{"formula": "free-standing HfO2 slab (parent phase: monoclinic P21/c, orientation: (001), cation layers: 6)", "case": "HF coverage of 1 per 26 Å² on each side", "xc": "r2SCAN on r2SCAN+rVV10 geometries", "remark": "not checked against measurements; sensitive to the arrangement of H", "magnitude of the vacuum-level offset between the two faces [eV]": 0.00}
{"formula": "dissociation of adsorbed BH2Br into adsorbed BH2 and Br on W(110)", "xc": "rev-vdW-DF2", "d(B–Br) at the transition state for the bond being cleaved [Å]": 2.33, "modulus of the imaginary harmonic frequency of the transition structure on a rigid slab [cm⁻¹]": 122, "transition-state net Bader charge of the adsorbate [e]": -0.90, "ΔE_ZPE‡ for the forward reaction [eV]": -0.04}